Crystal; Symmetry; System; Method; Remark; Result
Ir(CH2CHCH2)(CO)3* → Ir(CH2CCH2)(CO)3* + H* on Ir(111) precovered with 3.1 CH2CHCH2/nm²; -; lateral cell area: 1.61 nm²; harmonic transition-state theory on optB88-vdW//rev-vdW-DF2; "the same calculation in rev-vdW-DF2 missed its lab check on clean surfaces' barriers; a bond is so stretched that an adsorbate may be little more than its pieces; a ligand is bound by another atom than usual; the barrier may be far too high, as the path may not begin at the reactant's lowest pose; may be too fast, as any rise to the separated fragments isn't counted"; "log10 of the forward rate constant in s⁻¹ (200 °C) 9.1; log10 of the forward rate constant in s⁻¹ (300 °C) 9.9; log10 of the forward rate constant in s⁻¹ (400 °C) 10.4"
Ta2C; P-3m1; interstitial F diffusion; RPBE on rescaled r2SCAN geometries; not checked against measurements; "migration barrier for diffusion within the (001) plane (without zero-point energy) 1.60 eV; migration barrier for diffusion within the (001) plane (with zero-point energy from r2SCAN) 1.57 eV"
strontium and tantalum co-doped tetragonal-phase ZrO2 (P42/nmc), at 6.25% and 12.5% of cation sites, respectively; -; no applied stress, one SQS realization with cell contents Zr26Ta4Sr2O64; HSE; "not checked against measurements; the tetragonal cell is distorted, and is tetragonal only on average"; calculated band gap (counting any defect levels) 5.4 eV
reaction NiCp(NO)(g) + 5 H2O(g) → Ni(s) + 5 CO(g) + 15/2 H2(g) + NO(g); -; -; rev-vdW-DF2; this method missed its lab check, putting depositions too far uphill; "electronic reaction energy 8.78 eV; reaction free energy with each gas at 1 bar (200 °C) 2.37 eV; reaction free energy with each gas at 1 bar (300 °C) 1.37 eV; reaction free energy with each gas at 1 bar (400 °C) 0.36 eV"
α-cristobalite SiO2(101) with 4.9 single silanols per nm²; -; band of the symmetric C-H stretch of CH3 bonded to Si (2 modes per cell) at the reacting site after the step O-H* + SiMe3(NC4H8) → O-SiMe2(NC4H8)* + CH4, 1.6 nm² cell; rev-vdW-DF2; the product may have lower forms; mean length of the stretching bonds 1.103 Å
H/Ru(0001) (1 ML, fcc hollow); -; "surface Ru atom (bonded to 3 H and 9 Ru, and to Hf of the adsorbate; level with the adsorbate-free surface's top heavy atom) beside reacted Hf(OEt)4 (turned into C8H21HfO4 (with H from the slab, on Ru)), θ = 0.63 nm⁻²"; r2SCAN+rVV10; other products may be lower; "shortest bond length Ru-H 1.89 Å; longest bond length Ru-H 1.96 Å; shortest bond length Ru-Ru 2.61 Å; longest bond length Ru-Ru 2.72 Å; bond length Ru-Hf (to the adsorbate) 3.46 Å"
In-Ga-Zn oxide (amorphous, 2:1:2 metal atomic ratio); -; "Zn atom (neighbours O at 1.90, 1.95, 2.04 and 2.10 Å; nearest metal Zn at 3.03 Å), non-defective cell, melt-quench realization 5"; r²SCAN; "not checked against measurements; a learned potential made the glass"; initial-state Zn 1s binding-energy shift (relative to its element's mean in the defect-free film) 0.18 eV
gaseous CoF(NH2); -; name: amidofluorocobalt; G0W0@ωB97X-D3(BJ)//ωB97X-D3(BJ); not checked against measurements; "binding energy of occupied level 7 (counted from the highest, with levels of like energy grouped) 12.7 eV; binding energy of occupied level 8 (counted from the highest, with levels of like energy grouped) 13.1 eV; binding energy of occupied level 9 (counted from the highest, with levels of like energy grouped) 13.3 eV; binding energy of occupied level 10 (counted from the highest, with levels of like energy grouped) 13.3 eV; binding energy of occupied level 11 (counted from the highest, with levels of like energy grouped) 13.5 eV; binding energy of occupied level 12 (counted from the highest, with levels of like energy grouped) 13.6 eV"
4H-SiC; -; B substituting for C neighboring Cl substituting for C, 4H polytype, charge 0, on the C site with 4 Si at 1.88 to 1.90 Å and the C site with 4 Si at 1.89 Å, atom: B with 4 Si at 1.85 to 1.93 Å, part of the defect; r2SCAN ΔSCF; such values missed their lab check, which had only other elements; "core-level B 1s binding-energy shift (relative to B on Si's site at charge -1) -3.13 eV; initial-state part of the B 1s shift (relative to B on Si's site at charge -1) -2.92 eV; final-state (screening) part of the B 1s shift (relative to B on Si's site at charge -1) -0.21 eV"
amorphous Ga-Zn oxide (Ga:Zn = 2:1); -; "O atom (bonded to 2 Ga; 3.48 Å from the defect) at interstitial H (charge -1; as a hydroxyl; nearest metals Ga at 2.5 Å, Ga at 2.5 Å, Ga at 2.6 Å, Ga at 3.0 Å and Ga at 3.1 Å)"; r²SCAN; "not checked against measurements; a learned potential made the glass; metals trap two of the electrons; includes a lasting rearrangement of the glass; without the cell's charged background, about 0.2 eV higher per unit of positive charge; with the core hole its sign may differ"; "initial-state O 1s binding-energy shift (relative to its element's mean in the defect-free film) -0.50 eV; initial-state O 1s binding-energy shift (relative to the same atom without the defect) -0.02 eV"
NbSi2; P6222; free-standing 0.48 nm diameter [0001] nanowire, 8 atoms per repeat, as Nb3Si5, in a competing spin state with moments of up to 0.2 μB that sum to 0.09 μB; r²SCAN; "not checked against measurements; partly reconstructed from the ideal cut; another spin state competes"; ballistic conductance per cross-sectional area (300 K, current along the wire) 0.440 ×10¹⁵ S/m²
the aqueous reaction H2O2 + SnF3(OSi(OH)3) → SnF3(OOH) + Si(OH)4; -; undissociated molecules at 1 mol/L in pure water, no explicit solvent; ωB97M-V/C-PCM//B3LYP-D4; checked against only a few measurements; Gibbs energy of reaction at 25 °C 26.9 kJ/mol
hexagonal La2O3; P-3m1; Ge on La's site next to Y on La's site, charge -3, atom: O with 4 La at 2.37 to 3.26 Å and 1 Y at 2.38 Å, 2.4 Å from the defect; r2SCAN ΔSCF; such values missed their lab check; "core-level O 1s binding-energy shift (relative to the same site in the perfect crystal) -0.50 eV; core-level O 1s binding-energy shift (relative to the mean over O's sites in the perfect crystal) -0.77 eV; initial-state part of the O 1s shift (relative to the same site in the perfect crystal) -0.61 eV; final-state (screening) part of the O 1s shift (relative to the same site in the perfect crystal) 0.11 eV"
surface reaction SiH2I2_ad → SiH2I_ad + I_ad on Si-terminated NiSi2(111) in the presence of 8.7 coadsorbed Cl per nm²; -; lateral cell area: 1.15 nm²; optB88-vdW//rev-vdW-DF2; "the same calculation in rev-vdW-DF2 missed its lab check on clean surfaces' barriers; the surface itself rearranges; the layer rearranges into a higher form than its reference, and a lower one may exist; an adsorbed state may be short-lived; the barrier may be too high, as the path starts above the reactants' lowest state"; reverse activation barrier from the separately adsorbed products 1.06 eV
free-standing (100) slab of polar orthorhombic (Pca21) ZrO2 with 6 cation layers; -; P ∥ c, bare 1×2 slab cell, 1 Ta-for-Zr and 1 N-for-O substitutions per 51 Å², dopants in the top cation layer; PBEsol on r2SCAN+rVV10 geometries; "the same calculation in r2SCAN+rVV10 missed its lab check; the doped film is only metastable with the dopants in the middle"; segregation energy from the film's middle (negative if favorable) -0.569 eV per Ta
In-Ga-Zn oxide (amorphous, 1:3:6 metal atomic ratio); -; "In atom (neighbours O at 2.05, 2.08, 2.16, 2.22 and 2.22 Å; nearest metal Zn at 2.97 Å; 2.37 Å from the defect) at an O vacancy (charge +2; the missing O was bonded to 1 In and 3 Zn; nearest metals Zn at 2.2 Å, Zn at 2.2 Å, Zn at 2.3 Å, In at 2.4 Å and Zn at 3.0 Å)"; HSE06 ΔSCF on r2SCAN geometries; "not checked against measurements; a learned potential made the glass; includes a lasting rearrangement of the glass; without the cell's charged background, about 0.2 eV higher per unit of positive charge"; core-level In 3d binding-energy shift (relative to its element's mean in the defect-free film) 0.17 eV